First-principles data

WTeO6 (space group R-3), (01-12) facet, terminated by a half layer of O, with 2 O and WTe beneath, from the bulk band edges
functional: r²SCAN
electron affinity: 6.25 eV

NaAlH4 (space group I41/a), (101) surface, ending in Na over H, from the bulk band edges
functional: HSE06
electron affinity: 0.63 eV

Cu2Al2Te3S (space group C2), (110) surface, ending in Cu over Te, from the bulk band edges
functional: HSE06
electron affinity: 3.37 eV

CoSrF5 (space group C2/c), (110) facet, F-terminated, with F and F beneath, from the bulk band edges
functional: HSE06
electron affinity: 7.26 eV

Ge2TeSe (space group Pmc21), (100) surface, ending in GeTe over GeSe, from the bulk band edges
functional: HSE06
electron affinity: 4.17 eV

AlCuSeS (space group Cc), (11-1) facet, Se-terminated, with Al, Se and Al beneath, from the bulk band edges
functional: HSE06
electron affinity: 3.52 eV

GdLa7O12 (space group I212121), (101) facet, La3GdO6-terminated, with O beneath, from the bulk band edges
functional: r²SCAN
electron affinity: 0.65 eV

In2Se5 (space group I4/m), (101) facet, Se-terminated, with In, Se and Se beneath, from the bulk band edges
functional: r²SCAN+rVV10
electron affinity: 4.29 eV

SmRb3P2S8 (space group P21), (10-2) facet, Rb-terminated, with 2 S, S (out of PS2), Rb, PS (out of PS2) and P beneath, from the bulk band edges
functional: r²SCAN+rVV10
remark: 4f levels left out
electron affinity: 2.25 eV

ScY7O12 (space group C2/c), (001) facet, Y-terminated, with Y2O6 beneath, from the bulk band edges
functional: HSE06
electron affinity: 0.09 eV

V2Mg2CuO8 (space group P21/c), (001) facet, terminated by O (out of VO), with O, V (out of VO) and Mg beneath, from the bulk band edges
functional: r²SCAN
electron affinity: 6.60 eV

AgC2N3 (space group Pnma), (001) surface, ending in N over CN and AgC, from the bulk band edges
functional: HSE06
electron affinity: 2.39 eV